DFT results

compound; space group; case; functional; result
ordered W0.5Mo0.5Si2; #70; chromium incorporated on the molybdenum sublattice (CrMo), 1/4 substitution; PBEsol; substitutional energy 0.61 eV
B2 TiZn; Pm-3m; Mo substituting for Ti, 1 in 16; PBE; calculated HOMO-LUMO gap 0.000 eV